Computed values

Crystal	Symmetry	Functional	Result
tetragonal MnNi5Ga4	P4/mmm	AM05	electronic DOS in a window of about ±0.2 eV centered on the Fermi energy 0.535 states/eV per atom; spin polarization near the Fermi level -10.65 %; highest spin moment of any atom 3.482 μ_B
triclinic C8H6ClN	P-1	HSE06+D3	density ρ 1.361 g cm⁻³; average nearest-neighbor distance 1.191 Å; lattice parameter a 7.348 Å; b-axis lattice constant 7.519 Å; unit-cell parameter c 8.129 Å; mean radius of the first coordination shell around the chlorine site 1.710 Å
tetragonal KHCl2	I4/mcm	HSE06+BSE	exciton binding energy (lowest direct state) 0.878 eV; first bright exciton energy EX 6.180 eV; BSE refractive index at 589 nm 1.781
monoclinic Y2InAlN4	C2/m	r2SCAN	density ρ 6.223 g cm⁻³; average nearest-neighbor distance 2.242 Å; lattice parameter a 10.69 Å; b-axis lattice constant 3.326 Å; unit-cell parameter c 5.745 Å; conventional unit cell angle β 100.9 degrees